Computed values

| compound | space group | case | method | remark | result |
|---|---|---|---|---|---|
| diamond-cubic Ge | Fd-3m | interstitial Ti, at the measured lattice, charge +1, spin 3/2, about Td symmetry, nucleus: Ge with 4 Ge at 2.45 Å, 6.19 Å from the atom with the most spin, mean of 12 alike | hybrid DFT (HSE06) | the isotropic part lacks core polarization | smallest-magnitude principal value of the ⁷³Ge hyperfine tensor -1.30 MHz; ⁷³Ge hyperfine principal value A<sub>2</sub> (ordered by magnitude) -1.31 MHz; largest-magnitude principal value of the ⁷³Ge hyperfine tensor -1.42 MHz |
| zinc-blende GaP | F-43m | Rh on Ga's site, net spin 1 μB at charge +1 and 0 μB at charge 0 | DD-r2SCAN + one-dimensional multiphonon theory with HSE06 coupling | the spin is unsure; a lower electronic state was found; the carrier changes its orbital on the way; from an extrapolated curve; such values missed their lab check badly, and real capture can be far faster | hole-capture cross section of the 0 charge state at 300 K, direct multiphonon process 3.5e-16 cm² |
| amorphous GaZnO_x (Ga/Zn = 2/1) | - | Ga atom (bonded to 4 O; to 5 O without the defect; 2.50 Å from the defect) at an O vacancy with one H 2.3 Å away (charge -1; as H on metal; the missing O was bonded to 2 Ga and 1 Zn; the metals nearest to the vacant site are Zn at 1.2 Å, Ga at 1.7 Å, Ga at 2.5 Å, Ga at 3.0 Å and Ga at 3.1 Å) | HSE06 on r2SCAN geometries | such values missed their lab check; a learned potential made the glass; metals trap two of the electrons | gallium-71 quadrupolar coupling C_Q 9.2 MHz |
| the reaction N2O* → N2* + O* on Rh(111) precovered with 6.0 Cl per nm² | - | 1.01 nm² cell | r2SCAN+rVV10//rev-vdW-DF2 | not checked against measurements; the slab's lower magnetic state isn't used | energy change of the surface reaction, each species adsorbed on its own -2.19 eV |
| pristine m-HfO<sub>2</sub>(001) | - | ordered monolayer of the phosphonic acid C6H6F9O3P (R-PO(OH)2 → RPO3H* + H*, R = 1H,1H,2H,2H-perfluorohexyl, H* on a surface anion), 3.79 molecules per nm², 1 per cell | optB88-vdW on rev-vdW-DF2 geometries | this kind of calculation missed its lab check; such changes were mostly too negative; the surface may rebuild to a lower form | surface-dipole contribution to the work function change on coating (vacuum-level step, no band bending) 0.13 eV |
| polar Pca2_1 HfO<sub>2</sub>(001) slab between the Ti faces of two TiN(111) electrodes shorted together | - | 8 cation planes thick, rock-salt TiN strained to fit the film, abrupt single-domain model, polarization counted from cubic fluorite, with 1/2 O added for each outermost cation at its top interface | spin-polarized r2SCAN+rVV10 on geometries relaxed without spin | not checked against measurements | ΔE (P<sub>up</sub> state minus P<sub>down</sub> state) 0.05 J m-2 |
| reaction Hf(N(CH3)2)3(NH)* → Hf(N(CH3)2)3N* + H* on Hf/N-terminated HfN(100) | - | - | RPBE//rev-vdW-DF2 | - | reaction barrier measured from the adsorbed reactant 1.63 eV |
| non-crystalline MgAl<sub>2</sub>O<sub>4</sub> | - | reaction Mg-O + HF → Mg-F + H-O of one molecule with one Mg-O bond, at one 2.01 Å bond picked for a low transition state, with the attacked Mg bonded to 5 O, and the leaving O to 2 Al and 1 Mg at angles of 98° and 151° to the bond | r2SCAN+rVV10 | this method missed its lab check on reaction energies; a learned potential made the glass; other bonds change too; the search is unsure in glasses with a metal; the attacked bond doesn't fully break | ΔG<sub>rxn</sub> (25 °C, each gas at 1 bar) -0.54 eV; ΔG<sub>rxn</sub> (400 °C, each gas at 1 bar) 0.07 eV; ΔG<sub>rxn</sub> (900 °C, each gas at 1 bar) 0.87 eV |
| amorphous InGaZnO<sub>4</sub> surface model (OH coverage = 6.9 nm⁻²) | - | band of the O-H stretch of hydrogen-bonded OH bonded to Ga and In (the lower in wavenumber of 2 such; one mode per cell) at the reacting site before the step O-H* + O-WF5* → (O)2WF4* + HF (earlier: WF6 binds at O-H and loses F as HF), 1.2 nm² cell | rev-vdW-DF2 | not checked against measurements; one small patch, and a learned potential made the glass | integrated IR absorption intensity per cell, polarised along the surface normal 11 km/mol |
| aqueous HF/HCl etching of the B–O bond of BF<sub>2</sub>-OSi(OH)<sub>3</sub> (borosilicate glass cluster model) | - | 3 further explicit waters, etchant at 1 mol/L, its parts already together, associative path | ωB97M-V/C-PCM//B3LYP-D4 | this method missed its lab check; no saddle was found, so a constrained structure stands in for it | G<sub>rel</sub> of the B–F bond-forming, H-transfer transition state TS1 (25 °C, zero at separated reactants) 20.1 kJ mol⁻¹; Gibbs free energy of TS3 (B-O bond cleavage) relative to the separated reactants at 25 °C 35.1 kJ mol⁻¹ |
| Ni at the Σ13 (431)[-111] symmetric tilt grain boundary in fcc Cu | - | substituting for Cu, 3.07 solute atoms per nm² | r2SCAN + Landauer transport | this method missed its lab check on pure metals' clean boundaries; the solute hardly binds there; the solute's site lies off the boundary plane; may not be converged | segregation-induced change in GB specific resistance 0.041 fΩ m²; resistance–area product (RA) 0.182 fΩ m²; average electron reflection coefficient 17.4 %; area-normalized Landauer conductance 0.9555 ×10¹⁵ S/m² |
| Pd<sub>2</sub>Si | No. 189 | Nb incorporated on the Pd sublattice (NbPd), the lowest of the inequivalent sites, rich limits set by the pure elements or spontaneous vacancies, ignoring other compounds | RPBE on r2SCAN geometries | not checked against measurements | solution energy of Nb under Pd-rich conditions, relative to bulk Nb 0.83 eV; solution energy of Nb under Si-rich conditions, relative to bulk Nb -0.16 eV |